The reaction HfCl4 → HfCl4* (between the inhibitors) at a full inhibitor layer of pinacolborane (bound by HBpin + H* → BC6H12O2* + H2; 3.3 per nm²), less one molecule per cell, on amorphous HfO₂ surface with an OH density of 6.7 nm⁻² (1.19 nm² surface unit cell, gas-phase pressure of 10 Pa) was studied in transition-state theory on HSE06-D3(BJ)//r2SCAN+rVV10 (remark: not checked against measurements; from a constrained structure, not a true saddle; one patch of a glass that a learned potential made; the top may be a constrained point on the way into the layer; with estimated vibrations), where its log10 of the rate constant of the reaction from the adsorbed state in s⁻¹ (250 °C) equals 12.2.
Tricarbonyl(trimethylenemethane)ruthenium adsorbed on a full inhibitor layer of octylphosphonic acid (bound by OctPO3H2 → PC8H18O3* + ½ H2; 5.0 per nm²) on pristine TiN(100) (1.78 nm² surface unit cell, gas-phase pressure of 10 Pa) was studied in transition-state theory on optB88-vdW//r2SCAN+rVV10 (remark: not checked against measurements; with estimated vibrations), where its log10 of the equilibrium fractional coverage by the intact molecule, ignoring reactions (250 °C) equals -9.3.